Compound  Space group  Functional  Result
BaSrPdF₆  Aea2, no. 41  r²SCAN  field gradient Vzz (Ba) 1.67 ×10²¹ V/m²; field gradient's asymmetry (Ba) 0.23; quadrupole coupling size (Ba) 9.54 MHz; highest NQR line (Ba) 4.81 MHz; field gradient Vzz (Sr) 4.12 ×10²¹ V/m²; field gradient's asymmetry (Sr) 0.24
Y₄MgAu₅  P4/mmm, no. 123  r²SCAN  elastic constant (C11) 129 GPa; elastic constant (C12) 70.1 GPa; elastic constant (C13) 71.7 GPa; elastic constant (C33) 140 GPa; elastic constant (C44) 32.8 GPa; elastic constant (C66) 40.1 GPa